DFT results

| compound | case | functional | remark | result |
|---|---|---|---|---|
| rutile-structured TiO2 | I-4 film, (001) orientation, in-plane lattice interpolated 50% from unstrained toward MoO2 | r²SCAN+rVV10 | not checked against measurements | share of O in the valence band edge 0.94; share of Ti in the valence band edge 0.06; share of Ti in the conduction band edge 0.96 |
| perovskite superlattice with SrTiO3 and BaTiO3 layered parallel to the (111) plane | 2 and 2 cation planes in turn, stress-free, space group Cm | r²SCAN+rVV10 | not checked against measurements | share of O in the valence band edge 0.99; share of Ti in the conduction band edge 0.91; share of O in the conduction band edge 0.06 |
| CaTiO3 perovskite with 2 Ga on Ti sites and 1 oxygen vacancy per 8 f.u. | min-energy config. found, stress = 0, SG Pm | r²SCAN+rVV10 | not checked against measurements | share of O in the valence band edge 0.93; share of Ti in the conduction band edge 0.96 |
| anatase TiO2 with 1 N for O and 1 F for O in 16 formula units | lowest arrangement found, stress-free, space group Pmm2 | r²SCAN+rVV10 | not checked against measurements | share of O in the valence band edge 0.62; share of N in the valence band edge 0.29; share of Ti in the valence band edge 0.09; share of Ti in the conduction band edge 0.98 |